Simulation summary

Calculations on SrCo3O4 (P4/mmm) with r²SCAN yield a density of states within about 0.2 eV of the Fermi level of 0.283 states/eV per atom and a largest spin moment on one atom of 2.665 μB.
Experiment gives BaO (NaCl type, Fm-3m) a smallest direct gap of 3.98 eV (single crystal, 2 K, direct gap at X point). Calculations on NiAs-type barium oxide with DD-PBE0 yield a calculated smallest direct gap of 4.317 eV.
Calculations on cubic SrSnO3 (Pm-3m) with HSE03 (remark: doubtful) yield a hole mass (harmonic mean over directions) of 1.007 m_e.
Calculations on monoclinic BiLaRb2S4 (P2/m, monoclinic) with MGGAC yield a calculated band gap of 2.60 eV.